DFT results

* monoclinic ordered Hf0.5Ti0.5NCl (P2/m): r²SCAN+rVV10 cell volume per atom 15.9 Å3/atom
* trigonal Tl3Sb2Br9 (P321): PBE net magnetization 0.00 μ_B/atom
* monoclinic Mg2NiMn3O8 (C2/m): r²SCAN net magnetization 0.21 μ_B/atom
* triclinic SrPb2(PF6)F5 (P1): r²SCAN+rVV10 ΔEf -3.02 eV atom⁻¹